Simulation summary

formula	space group	theory	3d orbital population per Sc atom (occupied states)	occupied Sc 3d band center relative to the Fermi level [eV]	3d orbital population per Fe atom (occupied states)	occupied Fe 3d band center relative to the Fermi level [eV]	5d orbital population per Au atom (occupied states)	occupied Au 5d band center relative to the Fermi level [eV]
tetragonal Sc<sub>3</sub>FeAu<sub>2</sub>	P4/mmm	DFT (r2SCAN)	1.9	-1.98	6.8	-1.91	9.6	-5.24